crystal	space group	system	method	remark	result
hexagonal Al3Y	P63/mmc	carbon-vacancy pair (C_i–Vac_Y)	RPBE	not checked against measurements; probably only metastable against splitting into two defects	formation energy above that of the most favorable C site, at the Al-rich extreme where the formation energy of a native defect falls to zero 1.12 eV; formation energy above that of the most favorable C site, at the Y-rich extreme where the formation energy of a native defect falls to zero 4.19 eV; ΔEf relative to the most stable C site (midpoint chemical potentials) 2.66 eV
cubic Nb	Im-3m	carbon-vacancy pair (C_i–Vac_Nb)	RPBE	not checked against measurements	formation energy relative to the most stable C site 2.69 eV
tetragonal Al3Zr	I4/mmm	carbon-vacancy pair (C_i–Vac_Zr), Al3Zr-type structure	PBEsol	not checked against measurements	formation energy above that of the most favorable C site, at the Al-rich extreme where the formation energy of a native defect falls to zero 0.11 eV; formation energy above that of the most favorable C site, at the Zr-rich extreme where the formation energy of a native defect falls to zero 2.71 eV; ΔEf relative to the most stable C site (midpoint chemical potentials) 1.41 eV
hexagonal NbSi2	P6222	interstitial carbon	PBEsol	not checked against measurements	formation energy above that of the most favorable C site, at the Si-rich extreme where the formation energy of a native defect falls to zero 0.54 eV
orthorhombic Al2Ti	Cmmm	carbon-vacancy pair (C_i–Vac_Al), vacancy on the 2d Al site, in a hole beside the vacant site, with the a axis shorter than b	r2SCAN	not checked against measurements; probably only metastable against splitting into two defects	formation energy above that of the most favorable C site, at the Al-rich extreme where the formation energy of a native defect falls to zero 2.38 eV; formation energy above that of the most favorable C site, at the Ti-rich extreme where the formation energy of a native defect falls to zero 1.61 eV; ΔEf relative to the most stable C site (midpoint chemical potentials) 1.99 eV
orthorhombic HfSi	Pnma	carbon-vacancy pair (C_i–Vac_Hf)	r2SCAN	not checked against measurements	formation energy above that of the most favorable C site, at the Hf-rich extreme where the formation energy of a native defect falls to zero 6.16 eV; formation energy above that of the most favorable C site, at the Si-rich extreme where the formation energy of a native defect falls to zero 0.14 eV; ΔEf relative to the most stable C site (midpoint chemical potentials) 2.24 eV
WSi2	I4/mmm	off-center C on W's site	PBEsol	not checked against measurements; may not be converged with the cell's size	formation energy above that of the most favorable C site, at the W-rich extreme where the formation energy of a native defect falls to zero 5.94 eV; formation energy above that of the most favorable C site, at the Si-rich extreme where the formation energy of a native defect falls to zero 0.00 eV; ΔEf relative to the most stable C site (midpoint chemical potentials) 1.99 eV